Computed values

compound, symmetry, case, theory, remark, result
Pt-Au compound Pt₂Au, I4/mmm, "(110) facet, 7.9 Å thick film", BEEF-vdW, doubtful: it includes the strain energy of another functional's geometry, specific surface energy 1.44 J/m2
lanthanum iridium antimonide LaIrSb, P6̄2m, "(101̄0) facet, 6.5 Å thick film", DFT-r2SCAN, -, specific surface energy 0.92 J/m2
Rh-Pd compound RhPd, P3̄m1, "(101̄1) facet, 9.1 Å thick film", DFT-r2SCAN, -, computed bandgap 0.00 eV
bismuth indium selenide Bi₃InSe₆, Cmc2₁, "(110) facet, 8.9 Å thick film", HSE12s, -, electron affinity (EA) 4.22 eV
V-Pt compound V₁₁Pt, Immm, "(001) facet, 12.4 Å thick film", DFT-HSE06, -, electronic DOS in a window of about ±0.2 eV centered on the Fermi energy 0.807 states/eV per atom
scandium indium gallium nitride Sc₃In₃Ga₂N₈, P2/m, "neutral vacant Sc site (site 2 of 2), cell size N_atoms = 32", N12-SX, -, computed ε(lowest unoccupied) − ε(highest occupied) 0.000 eV; total spin moment ms of the cell 3 μB; largest on-site spin moment 0.270 μB
Ca2 Mn1 O6 Sb1, C2/m, -, PBEsol+U, not the ground state, largest on-site spin moment 3.825 μB
scandium gallium oxide Sc₃GaO, P6₃/mmc, "(101̄0) facet, 21.0 Å thick film", DFT (LDA), -, work function φ 3.60 eV